{"formula": "single Bi adatom on bare CoSi2(111), ending in a Si-Co-Si trilayer", "xc": "RPBE", "remark": "the same calculation in r2SCAN+rVV10 missed its lab check on barriers", "lowest hopping diffusion barrier [eV]": 0.656}
{"formula": "single Mo atom adsorbed on the Ag(111) surface at a biaxial tensile strain of 3%", "xc": "RPBE", "remark": "not checked against measurements", "lowest hopping diffusion barrier [eV]": 0.025}
{"formula": "lone Al adatom on 3% biaxially compressed Cu(100)", "xc": "DFT (PBEsol)", "remark": "not checked against measurements", "lowest hopping diffusion barrier [eV]": 0.512, "exchange diffusion barrier with a surface atom [eV]": 0.862}
{"formula": "a single B adatom on W(100)", "xc": "r²SCAN+rVV10", "remark": "this method missed its lab check on barriers; the slab's magnetism may be an artefact", "lowest hopping diffusion barrier [eV]": 2.223, "adatom migration barrier for hopping in the second most favourable direction [eV]": 2.256}
{"formula": "single sodium adatom on the fluorine-terminated (111) surface of silicon (one fluorine atom per top-layer atom)", "xc": "r²SCAN+rVV10", "remark": "this method missed its lab check on barriers; may depend on the cell and k-mesh; an idealized termination", "lowest hopping diffusion barrier [eV]": 0.199}
{"formula": "one Al adatom on Al(111) with substitutional Ga at x = 0.25 in the first atomic layer", "xc": "r²SCAN+rVV10", "remark": "not checked against measurements; the added element's arrangement is assumed", "lowest hopping diffusion barrier [eV]": 0.068, "exchange diffusion barrier with a surface atom [eV]": 0.464}
{"formula": "Ir single adatom on wurtzite-structure ZnO (10-10), no adsorbates", "xc": "rev-vdW-DF2", "remark": "the same calculation in r2SCAN+rVV10 missed its lab check on barriers; the adatom is metastable, as it's lower once it enters or rearranges the surface; it may sink or react before it hops; assumes that the spin changes freely along the path", "lowest hopping diffusion barrier [eV]": 0.558, "adatom migration barrier for hopping in the second most favourable direction [eV]": 1.793}
{"formula": "lone O adatom on an octahedrally coordinated (1T) PtS2 monolayer", "xc": "rev-vdW-DF2", "remark": "the same calculation in r2SCAN+rVV10 missed its lab check on barriers", "lowest hopping diffusion barrier [eV]": 2.270}
{"formula": "Os monomer on bare InAs(110)", "xc": "rev-vdW-DF2", "remark": "the same calculation in r2SCAN+rVV10 missed its lab check on barriers; a lower site may have been missed; the adatom is metastable, as it's lower once it enters or rearranges the surface; it may sink or react before it hops", "lowest hopping diffusion barrier [eV]": 0.841}
{"formula": "Ti/Ir(100) (single adatom)", "xc": "r²SCAN+rVV10", "remark": "this method missed its lab check on barriers", "lowest hopping diffusion barrier [eV]": 1.021, "exchange diffusion barrier with a surface atom [eV]": 1.602}
{"formula": "lone Nb adatom on an octahedrally coordinated (1T) SnS2 monolayer", "xc": "rev-vdW-DF2", "remark": "the same calculation in r2SCAN+rVV10 missed its lab check on barriers", "lowest hopping diffusion barrier [eV]": 0.811}
{"formula": "a single Ti adatom on Os(0001)", "xc": "DFT (PBEsol)", "remark": "the same calculation in r2SCAN+rVV10 missed its lab check on barriers", "lowest hopping diffusion barrier [eV]": 0.420}
{"formula": "lone Co adatom on the Ir-alloyed Ru(0001) surface, with Ir in 25% of top-layer sites", "xc": "DFT (PBEsol)", "remark": "not checked against measurements; the added element's arrangement is assumed", "lowest hopping diffusion barrier [eV]": 0.309}
{"formula": "single Pt atom adsorbed on monolayer WS2", "xc": "rev-vdW-DF2", "remark": "the same calculation in r2SCAN+rVV10 missed its lab check on barriers", "lowest hopping diffusion barrier [eV]": 0.498}
{"formula": "lone Mo adatom on 1.5% biaxially compressed Au(111)", "xc": "DFT (PBEsol)", "remark": "not checked against measurements; the adatom is metastable, as it's lower once it enters or rearranges the surface", "lowest hopping diffusion barrier [eV]": 0.065}
{"formula": "a single Mn adatom on Pd(100)", "xc": "DFT (PBEsol)", "remark": "the same calculation in r2SCAN+rVV10 missed its lab check on barriers", "lowest hopping diffusion barrier [eV]": 0.845, "exchange diffusion barrier with a surface atom [eV]": 0.805}